Computed values

Formula; Case; Functional; Remark; ΔBE(Zr 3d) vs. defect-free bulk [eV]
baddeleyite (zirconia); substitutional Sr on the Zr site (Sr_Zr), charge -2, atom: Zr with 7 O at 1.95 to 2.29 Å, 4.0 Å from the defect; HSE06 ΔSCF on r²SCAN geometries; such values missed their lab check, which had only other elements; -0.56